BaPdZn3 (space group Pm-3m), under 2 GPa by HSE06 → calculated band gap 0.00 eV
Co5Mn3 (space group Pmm2) by PET-OMat-S (machine-learned potential) → lowest optical phonon at the zone centre (negative if imaginary) 111.5 cm⁻¹